First-principles data

| Compound | Symmetry | System | Method | Remark | Effective mass of electrons [m₀] | experiment |
|---|---|---|---|---|---|---|
| Mg2GeSiO6 | No. 9 | +3.6% uniaxial strain parallel to [010] | PBE | - | 0.44 | - |
| ZnSiN2 | No. 160 | - | vdW-DF-C09 | - | 0.22 | - |
| CsO | No. 71 | +3% uniaxial strain parallel to [001] | GLLB-SC | - | 0.74 | - |
| AlNbO4 | Imm2 | +3% biaxial strain in the (001) plane, other dimensions held | PBEsol | doubtful | 3.71 | - |
| SnGeC6 | No. 111 | - | GFN1-xTB (tight binding) | - | 0.39 | - |
| Zn2Mg5O7 | No. 12 | +3% uniaxial strain parallel to [010] | PBEsol | - | 0.30 | - |
| tetragonal BiOBr | P4/nmm | - | r²SCAN | - | 0.38 | - |
| NbLaLi4N4 | No. 10 | - | r²SCAN | - | 0.52 | - |
| SnAg3P7 | No. 11 | - | r²SCAN | doubtful | 0.36 | - |
| cubic perovskite TiMgO3 | - | - | PBE | - | 0.31 | - |
| tetragonal WO3 | No. 130 | - | PBEsol | doubtful | 0.26 | WO3 (P21/c): electron mass = 0.9 m_e (298 K, approximate value) |
| Zn4MgO5 | No. 160 | - | PBEsol | - | 0.18 | - |
| TaYBr7Cl | No. 1 | (100) biaxial strain, ε∥ = +2.4%, ε⊥ = 0 | LDA | - | 1.41 | - |
| TiMnO3-I | - | - | r²SCAN | doubtful | 2.73 | - |
| Zn5SSe2Te2 | No. 44 | -1.6% uniaxial strain parallel to [100] | LDA | - | 0.08 | - |
| wurtzite H4NF | - | - | PBE | - | 0.63 | - |